We ran r2SCAN+rVV10 on a surface Si atom (bonded to 3 N, and to O of the adsorbate; 0.3 Å below the adsorbate-free surface's top heavy atom) beside intact adsorbed acetylacetone (enol) on pristine (0001) facet of β-phase Si3N4 (coverage 0.67 per nm²) (remark: the surface is metastable, as it has a lower form; at best metastable, as a reacted form is lower) and found that its shortest Si-N bond distance is 1.71 Å, its Si-N bond length (max) is 1.77 Å and its Si–O bond length to the adsorbate is 1.70 Å.